Within HSE12, monoclinic AlBN2 (Cm, #8) (at 1.5 GPa) is found to have a computed VBM–CBM gap of 4.60 eV. chalcopyrite cadmium silicon arsenide was studied in HSE06, where its computed VBM–CBM gap equals 1.44 eV. Experimentally, it has a band gap of 1.6 eV. CuInSiS4 (I-4) was studied in DD-RSH-CAM, where its computed VBM–CBM gap equals 3.32 eV. Within LDA, tetragonal lanthanum zinc oxide La2ZnO4 (I4/mmm, #139) is found to have a computed VBM–CBM gap of 0.57 eV. trigonal ordered ZnS0.25Se0.25Te0.5 (P3m1, #156) was studied in PBEsol, where its computed VBM–CBM gap equals 0.44 eV. CsZn2BO3Cl2 (R32) was studied in HSE06, where its computed VBM–CBM gap equals 5.63 eV. Within HSE06, trigonal rubidium iridium selenide RbIrSe2 (P-3m1, #164) is found to have a computed VBM–CBM gap of 2.01 eV. InGa2AlN2Sb2 (Pm) was studied in HISS, where its computed VBM–CBM gap equals 0.00 eV.